Simulation summary

harmonic transition-state theory on r2SCAN+rVV10//rev-vdW-DF2 gives the reaction CH3C(C)C(C)CH3* + O* → CH3C(C)C(C)CH2* + OH* on Ru(0001) (remark: the same calculation in rev-vdW-DF2 missed its lab check on barriers) a log10 of the forward rate constant in s⁻¹ (200 °C, per site at unit coverages) of -3.4, a log10 of the forward rate constant in s⁻¹ (300 °C, per site at unit coverages) of -0.6, a log10 of the forward rate constant in s⁻¹ (400 °C, per site at unit coverages) of 1.4 and a log10 of the backward rate constant in s⁻¹ (300 °C, per site at unit coverages) of 4.5.

harmonic transition-state theory on r2SCAN+rVV10//rev-vdW-DF2 predicts that the SiH2OH* fragmentation step giving SiH2* + OH* on an Mo(321) slab (remark: the same calculation in rev-vdW-DF2 missed its lab check on barriers) has a log10 of the forward rate constant in s⁻¹ (200 °C) of 7.3, a log10 of the forward rate constant in s⁻¹ (300 °C) of 8.2, a log10 of the forward rate constant in s⁻¹ (400 °C) of 8.9 and a log10 of the backward rate constant in s⁻¹ (300 °C, per site at unit coverages) of 1.7.